DFT results

ωB97M-V//ωB97X-D3(BJ) predicts that gaseous TaCl4(AsH3) (name: (arsine)tetrachlorotantalum) (remark: not checked against measurements) has an EA_adiab of 2.00 eV.
r2SCAN-D4//ωB97X-D3(BJ) predicts that gaseous NiF(acac) (name: (acetylacetonato)fluoronickel) (remark: not checked against measurements) has an EA_adiab of 1.37 eV and an anion vertical electron detachment energy (VEDE) of 1.79 eV.
ωB97M-V//ωB97X-D3(BJ) predicts that gaseous NEt (name: ethylnitrene) has an EA_adiab of 0.22 eV.
r2SCAN-D4//ωB97X-D3(BJ) gives gaseous HCOOMe (name: methyl formate) (remark: not checked against measurements; the ion is at best metastable) an adiabatic electron affinity (AEA) with the anion as a loose complex of fragments of 0.02 eV and a vertical detachment energy of the anion (weakly bound fragments) of 3.61 eV.
PBE0-D3(BJ)//ωB97X-D3(BJ) gives gaseous Al(CH2Ph)Cl2 (name: (benzyl)dichloroaluminium) (remark: not checked against measurements) an EA_adiab of 1.15 eV and an anion vertical electron detachment energy (VEDE) of 2.25 eV.
ωB97M-V//ωB97X-D3(BJ) gives gaseous Fe(C2H4)(CO)2 (name: dicarbonyl(ethylene)iron) (remark: not checked against measurements; spin-contaminated) an EA_adiab of 1.30 eV.
r2SCAN-D4//ωB97X-D3(BJ) gives gaseous CH2NMe2 (name: dimethylaminomethyl radical) (remark: this method's mean absolute error is over its lab check's limit; the ion is at best metastable) an EA_adiab of -0.41 eV.
PBE0-D3(BJ)//ωB97X-D3(BJ) predicts that gaseous SiH2(iBu) (name: dihydrido(isobutyl)silicon) (remark: this method's mean absolute error is over its lab check's limit) has an EA_adiab of 1.13 eV.
r2SCAN-D4//ωB97X-D3(BJ) gives gaseous ReH3 (name: rhenium trihydride) (remark: not checked against measurements; a ground state's spin is unsure; the ion may have a lower form) an EA_adiab of 1.13 eV.
PBE0-D3(BJ)//ωB97X-D3(BJ) predicts that gaseous SiF3(OEt) (name: ethoxytrifluorosilane) (remark: not checked against measurements; the ion is at best metastable; a dipole-bound anion wouldn't show in this basis) has an EA_adiab of -0.62 eV.
ωB97M-V//ωB97X-D3(BJ) predicts that gaseous RuBr4 (name: ruthenium tetrabromide) (remark: not checked against measurements; a ground state's spin is unsure) has an EA_adiab of 4.07 eV and an anion vertical electron detachment energy (VEDE) of 4.70 eV.
r2SCAN-D4//ωB97X-D3(BJ) predicts that gaseous c-C4H3F5 (name: 1,1,2,2,3-pentafluorocyclobutane) (remark: not checked against measurements; the ion is at best metastable) has an EA (adiabatic, highly elongated anion geometry) of -0.12 eV and a VDE at the anion's greatly elongated equilibrium geometry of 2.74 eV.
PBE0-D3(BJ)//ωB97X-D3(BJ) gives gaseous SnH3(OH) (name: trihydrido(hydroxo)tin) (remark: not checked against measurements; the ion is at best metastable) an EA_adiab of 0.00 eV and an anion vertical electron detachment energy (VEDE) of 1.35 eV.
r2SCAN-D4//ωB97X-D3(BJ) predicts that gaseous GaMe(hfac) (name: (hexafluoroacetylacetonato)(methyl)gallium) (remark: not checked against measurements; a ground state's spin is unsure) has an EA_adiab of 1.76 eV and an anion vertical electron detachment energy (VEDE) of 2.45 eV.
CCSD(T)//ωB97X-D3(BJ) gives gaseous AlMe2(tBu) (name: (tert-butyl)dimethylaluminium) (remark: not checked against measurements; the ion is at best metastable) an EA_adiab of 0.17 eV and an anion vertical electron detachment energy (VEDE) of 0.85 eV.
PBE0-D3(BJ)//ωB97X-D3(BJ) predicts that gaseous Ir(acac)3 (name: tris(acetylacetonato)iridium) (remark: not checked against measurements; the ion is at best metastable) has an EA_adiab of -0.01 eV and an anion vertical electron detachment energy (VEDE) of 0.32 eV.
ωB97M-V//ωB97X-D3(BJ) predicts that gaseous W(vinyl)Cl5 (name: pentachloro(vinyl)tungsten) (remark: not checked against measurements; far from the other functionals) has an EA_adiab of 4.08 eV and an anion vertical electron detachment energy (VEDE) of 4.30 eV.
r2SCAN-D4//ωB97X-D3(BJ) predicts that gaseous Zr(OiPr)4 (name: tetraisopropoxozirconium) (remark: not checked against measurements; the ion is at best metastable) has an EA_adiab of -0.29 eV and an anion vertical electron detachment energy (VEDE) of 1.15 eV.
PBE0-D3(BJ)//ωB97X-D3(BJ) gives gaseous MoF2(NH2) (name: amidodifluoromolybdenum) (remark: not checked against measurements; a ground state's spin is unsure) an EA_adiab of 0.62 eV and an anion vertical electron detachment energy (VEDE) of 0.66 eV.
B2GP-PLYP-D3(BJ)//ωB97X-D3(BJ) gives gaseous AlEtCl2 (name: dichloro(ethyl)aluminium) (remark: not checked against measurements) an EA_adiab of 0.80 eV and an anion vertical electron detachment energy (VEDE) of 1.90 eV.
r2SCAN-D4//ωB97X-D3(BJ) predicts that gaseous BCl(OH2) (name: aquachloroboron) (remark: not checked against measurements; the ion is at best metastable) has an EA_adiab of 0.66 eV and an anion vertical electron detachment energy (VEDE) of 0.92 eV.
r2SCAN-D4//ωB97X-D3(BJ) gives gaseous Ir(OMe) (name: methoxoiridium) (remark: not checked against measurements; a ground state's spin is unsure) an EA_adiab of 1.27 eV.
PBE0-D3(BJ)//ωB97X-D3(BJ) predicts that gaseous Li(O2CH) (name: (formato)lithium) (remark: not checked against measurements; more diffuse functions might bind the anion more) has an EA_adiab of 0.30 eV and an anion vertical electron detachment energy (VEDE) of 0.33 eV.
r2SCAN-D4//ωB97X-D3(BJ) predicts that gaseous Mo(iPrCp)2H2 (name: dihydridobis(isopropylcyclopentadienyl)molybdenum) (remark: not checked against measurements; the ion is at best metastable) has an EA_adiab of -0.32 eV and an anion vertical electron detachment energy (VEDE) of 0.69 eV.